Computed values

BaY2Zn3 [P4/mmm] by r2SCAN meta-GGA (remark: metallic, and in good metals electrons carry most of the heat) → ratio of bulk modulus to shear modulus 1.80, longitudinal elastic wave velocity (vl) 3.82 km/s, transverse sound velocity 2.16 km/s, average speed of sound 2.40 km/s, Debye temperature θD 242 K, κ_min 0.52 W/m-K
PbPd2Li [Fm-3m] by r2SCAN meta-GGA → absorption cross section per particle volume (C_abs/V) for a small sphere immersed in water, 400 to 700 nm 35 μm²/μm³, absorption cross section per particle volume (C_abs/V) for a small sphere immersed in water, 700 to 1350 nm 3.5 μm²/μm³
Cu3AgF6 [C2/m] by r2SCAN+U → ΔHf -1.60 eV per atom
Cu5Pt6Ta [Cmmm] by r2SCAN meta-GGA → density of electronic states at εF 0.33 per eV per atom
Hg4CaF12 [I4/mmm] by r2SCAN meta-GGA → per-atom electron population of the occupied Hg(5d) states 9.7, occupied Hg 5d band center relative to the Fermi level -4.56 eV, per-atom electron population of the occupied F(2p) states 5.7, occupied F 2p band center relative to the Fermi level -2.66 eV
PdCoV [C2/m] by r2SCAN meta-GGA → net spin moment 0.00 μB/atom
TiZrN [Pmmn] by r2SCAN meta-GGA → unscreened intraband plasma energy 3.89 eV, lowest unscreened intraband plasma energy over electric-field directions 3.19 eV, lowest plasmon excitation energy 6.03 eV, LSPR quality factor −ε′/ε″ (λ = 633 nm) 0.05, solar absorptance of an opaque sample 44 %, daylight transmittance of a 10 nm film 24 %
C17H15IO2S [P-1] by r2SCAN+rVV10 → cell volume per atom 10.2 Å3/atom
CuYTeS [P2_1/c] by r2SCAN meta-GGA → C44 45.1 GPa, C55 31.4 GPa, C66 36.8 GPa, C15 2.3 GPa, C25 0.3 GPa, C35 -20.8 GPa
BaCoSi2 [R-3m] by r2SCAN meta-GGA → ωp 3.52 eV, r.m.s. Fermi speed 4.97 ×10⁵ m/s, λ × ρ0 20.8 ×10⁻¹⁶ Ω m², ωp,min 2.01 eV, largest intraband plasma frequency 4.07 eV, ρλ along the most favorable axis 16.1 ×10⁻¹⁶ Ω m²
Ag2CdGeS4 [Pmn21] by r2SCAN meta-GGA → E(VB) − E(VB−1) 0.01 eV
VMnMg2N4 [Pmn2_1] by r2SCAN meta-GGA → ωp 1.99 eV, r.m.s. Fermi speed 3.26 ×10⁵ m/s, λ × ρ0 41.9 ×10⁻¹⁶ Ω m², ωp,min 0.30 eV, largest intraband plasma frequency 2.49 eV, ρλ along the most favorable axis 25.4 ×10⁻¹⁶ Ω m²
Ag4LaBa3 [Pm] by r2SCAN meta-GGA → ΔHf -0.23 eV per atom
P2Se [P2_1/m] by r2SCAN+rVV10 → C46 -1.2 GPa
CoAuTe4 [C2/m] by r2SCAN+rVV10 → absorption cross section per particle volume (C_abs/V) for a small sphere immersed in water, 400 to 700 nm 15 μm²/μm³, absorption cross section per particle volume (C_abs/V) for a small sphere immersed in water, 700 to 1350 nm 3.3 μm²/μm³
Sn2Ga3Co5 [Cmcm] by r2SCAN meta-GGA → avg. Bader vol. (Co) 12.8 Å³, avg. Bader vol. (Ga) 14.3 Å³, avg. Bader vol. (Sn) 17.9 Å³